ZnO(10-10) (wurtzite), fluorinated, 11.9 F per square nanometre, surface Zn atom (bonded to 2 F and O, and to O of the adsorbate; 0.2 Å below the adsorbate-free surface's top heavy atom) beside intact adsorbed iPrOH, coverage 0.75 per nm² by PBEsol ΔSCF on r²SCAN+rVV10 geometries (remark: its lab check passed, but had no case like this; the surface is metastable, as it has a lower form; a bond of the surface opens) → Zn 2p3/2 CLS relative to the substrate component 0.78 eV
pristine Pt(111), Zn atom (bonded to 3 Pt of the surface) of the adsorbed product of the step ZnEt* → Zn* + Et* (earlier: ZnEt2 dissociates at its bond to Et), coverage 0.94 per nm² by PBEsol ΔSCF on r²SCAN+rVV10 geometries (remark: not checked against measurements; the program warned about the relaxation's electronic state; the product may have lower forms) → work-function-corrected Zn 2p3/2 core-level shift relative to Zn bonded to 2 C in gaseous ZnEt2 (adsorbate-free surface Φ added) -1.62 eV